Calculated properties

[HSE06] BN (F-43m), N on B's site, charge +1, spin 1/2, about C3v symmetry, nucleus: B with 4 N at 1.54 to 1.63 Å, 3.12 Å from the atom with the most spin, mean of 6 alike (remark: in a test radical the isotropic part was over 25% off the all-electron value): smallest-magnitude principal value of the ¹¹B hyperfine tensor = -0.04 MHz, middle ¹¹B hyperfine tensor eigenvalue (ordered by magnitude) = -0.22 MHz, ¹¹B principal hyperfine component A_zz (largest in magnitude) = 2.40 MHz, core-polarization contribution to the ¹¹B isotropic hyperfine coupling constant = -0.15 MHz